Calculated properties

r²SCAN+U run on AlCoF₅ (space group No. 12) (remark: has imaginary modes; without LO-TO splitting) finished: highest-frequency Γ mode without LO–TO splitting = 750 cm⁻¹
r²SCAN+rVV10 run on SrBr₂·6H₂O (space group No. 150) (remark: without LO-TO splitting) finished: highest-frequency Γ mode without LO–TO splitting = 3653 cm⁻¹
r2SCAN meta-GGA run on ZnCa₂BaF₈ (space group No. 2) (remark: has imaginary modes; without LO-TO splitting) finished: highest-frequency Γ mode without LO–TO splitting = 485 cm⁻¹
r²SCAN+rVV10 run on C₅H₆BiCl₄N (space group No. 9) (remark: without LO-TO splitting) finished: highest-frequency Γ mode without LO–TO splitting = 3373 cm⁻¹
r2SCAN meta-GGA run on InCuPt₂ (space group No. 123) (remark: without LO-TO splitting) finished: highest-frequency Γ mode without LO–TO splitting = 193 cm⁻¹
r2SCAN meta-GGA run on LiAsO₃ (space group No. 15) (remark: without LO-TO splitting) finished: highest-frequency Γ mode without LO–TO splitting = 961 cm⁻¹
r²SCAN+U run on VSnO₄ (space group No. 65) (remark: without LO-TO splitting) finished: highest-frequency Γ mode without LO–TO splitting = 789 cm⁻¹
PBEsol+U run on IrLi₈O₆ (space group No. 148) (remark: without LO-TO splitting) finished: highest-frequency Γ mode without LO–TO splitting = 659 cm⁻¹